DFT results

CdZnS2 in F-43m was studied in PBE, where its crystal density equals 4.354 g cm⁻³, its mean nearest-neighbour distance equals 2.426 Å and its unit-cell edge length a equals 11.39 Å.

Within LAK, W2V2Se3Te5 in P3m1 (ferromagnetic (0001) planes stacked antiferromagnetically) is found to have a total magnetic moment per atom of 0.0 μB/atom.

MgCdZn2S4 in Cm was studied in PBEsol, where its conduction-band effective mass equals 0.18 m_e.

GeSnO3 in Pm-3m (constrained to the GeTiO3 lattice) was studied in SevenNet-l3i5 (machine-learned potential), where its longitudinal sound velocity vl (polycrystalline) equals 8.113 km/s, its vt (polycrystal) equals 3.677 km/s and its Debye temperature derived from elastic moduli equals 543.9 K.

Within PBE, Na2TaNbO6 in P4/mmm ((001) plane strained biaxially by -4.5%, remaining dimensions unchanged) (remark: doubtful) is found to have a direction-averaged hole mass mh (harmonic mean) of 1.596 m_e.

In2NP in P-4m2 was studied in LDA, where its bulk modulus K equals 97 GPa.

HfVN2 in P4/mmm was studied in PET-OMat-S (machine-learned potential), where its formation energy equals -1.4 eV/atom.

TiCo4Al in F-43m was studied in EAM (force field), where its frequency of the lowest Γ-point optical mode (negative values denote imaginary frequencies) equals 45.00 cm-1.

Ta5NbN6 in Cm was studied in PET-MAD-S 1.6 (machine-learned potential), where its formation energy equals -1.3 eV/atom.

CdMnSe2 in Pm ((100) plane strained biaxially by +3%, remaining dimensions unchanged) was studied in LDA, where its calculated bandgap energy equals 0.7 eV.

yttrium sesquioxide (Y2O3) in R-3c was studied in HSE06@PBE, where its calculated min. direct gap equals 6.202 eV. Experimentally, Y2O3 (cubic, Ia-3) has a band gap of 5.6 eV.

Within PET-OMat-S (machine-learned potential), B2 TiCo in Pm-3m (-0.75% uniaxial strain along [111]) is found to have an atomic volume of 13 Å³/atom.